First-principles data

formula  case  theory  remark  O 1s core ionization energy (relative to the vacuum level of the surface with no adsorbate, calibrated using one experimental peak) [eV]  ΔBE(O 1s) vs. the substrate peak [eV]  ΔBE_initial(O 1s) vs. substrate peak [eV]  core-hole screening contribution to the O 1s BE shift relative to the substrate signal [eV]
amorphous HfO2 surface with OH at an areal density of 6.7 nm⁻²  surface O atom (bonded to H and 2 Hf, and to Hf of the adsorbate; 1.1 Å below the adsorbate-free surface's top heavy atom) beside the adsorbed product of the step O-Hf(NEtMe)3* + H2O → O-Hf(NEtMe)2(OH)* + HNEtMe (earlier: Hf(NEtMe)4 binds at O-H and loses NEtMe as HNEtMe), coverage 0.84 per nm²  r2SCAN ΔSCF on r2SCAN+rVV10 geometries  its lab check passed, but had no case like this; one small patch, and a learned potential made the glass; the product may have lower forms  536.73  2.38  1.44  0.94